| Crystal | Space group | Case | Theory | Remark | Result |
|---|---|---|---|---|---|
| slab model of the tetragonal HfO<sub>2</sub> (101) surface (P42/nmc, free-standing, 6 cation layers) | - | indexed on a 3.6 × 3.6 × 5.2 Å cell, with 2 H2O taken up on each face, doped with 2 N for O and 1 O vacancy per 45 Å² cell, dopants in the second cation layer at the face with the lower vacuum level before doping | r2SCAN+rVV10 | not checked against measurements; includes the doped film's leaving its phase | E<sub>sol</sub> (NH<sub>3</sub> in, H<sub>2</sub>O out) 2.664 eV per N |
| amorphous In-Ga oxide (In:Ga = 1:2) | - | O atom (bonded to 3 Ga at 1.87 to 1.93 Å), defect-free, quenched sample 3 | DFT-r2SCAN | such values missed their lab check; a learned potential made the glass | NQCC C_Q for ¹⁷O 5.64 MHz; quadrupole asymmetry parameter η 0.42 |
| amorphous indium zinc oxide with an atomic In:Zn ratio of 5:1 | - | O atom (bonded to 3 In and 1 Zn; 3.43 Å from the defect) at an O vacancy holding two H (charge 0; as two H on metals; the missing O was bonded to 3 In; nearest metals In at 1.8 Å, In at 2.2 Å, In at 2.3 Å, In at 3.1 Å and In at 3.3 Å) | HSE06 on r2SCAN geometries | such values missed their lab check; a learned potential made the glass; includes a lasting rearrangement of the glass | NQCC C_Q for ¹⁷O -1.36 MHz |
| HfZrO4 | P-1 | Cu on Hf's site, an ordered alloy | r2SCAN with HSE06 band edges | a further charge may be stable; this method missed its lab check | highest stable charge state 1 e |
| free-standing rs-ZnO(100) (bulk space group Fm-3m, thickness of 8 cation layers) | - | 2×2 supercell, 2 H<sub>2</sub>O adsorbed on each surface per 36 Å² cell | r2SCAN+rVV10 | not checked against measurements; sensitive to the arrangement of H; the k-mesh can miss a band edge | VBM depth below the mean vacuum level of the two faces 5.19 eV; average electron affinity (EA) of the top and bottom surfaces 3.54 eV; calculated electronic band gap (counting any surface states) 1.65 eV |
| α-cristobalite SiO2(101) with 4.9 Si-CH3 per nm² | - | etch step (*O)3Si(CH3) + HF(g) + HF(g) → (*O)2SiF(CH3) + *OH + HF(g) (HF breaking the Si-O back bond, with a second HF as the proton's relay), 1.63 nm² cell | r2SCAN+rVV10 | the saddle covers only a later part of the step; charges from the smooth valence density | partial charge (Bader) on the reacting silicon at the transition state 3.13 e; partial charge (Bader) on the reacting oxygen at the transition state -1.49 e |
| bare monoclinic ZrO2(-111) | - | gain peak (mostly the antisymmetric C-H stretch of CH3 bonded to Si) in the infrared difference spectrum (after less before, reacting groups only, field normal to the surface, 20 cm-1 line width) of the step SiMe3(NMe2) → SiMe3* + NMe2*, 1.3 nm² cell | r2SCAN+rVV10 | not checked against measurements; the product may have lower forms | IR intensity gained per cell (single-line equivalent at equal height) 21 km/mol |
| Ge–N hydrolysis step in wet etching of surface-oxidized germanium nitride by aqueous acid (H<sub>3</sub>O⁺ on the GeF<sub>3</sub>-NHGe(OH)<sub>3</sub> cluster) | - | 3 additional explicit water molecules, 1 M etchant, associative mechanism | ωB97M-V/SMD//B3LYP-D4 | this method missed its lab check; probably too high, as the hydronium must stay beside the bond | electronic energy ΔE of the third reaction intermediate (adduct) measured from the separated reactants -97.0 kJ mol⁻¹; electronic energy of the fourth transition state relative to the separated reactants (Ge-O forms) -88.9 kJ/mol; electronic energy change from the separate reactants to the fourth intermediate (adduct) -125.6 kJ mol⁻¹; electronic energy change from the separated reactants to the fifth transition state (germanium–nitrogen bond cleavage) -75.9 kJ mol⁻¹; electronic energy of the post-reaction complex with respect to the separated reactants -130.7 kJ mol⁻¹ |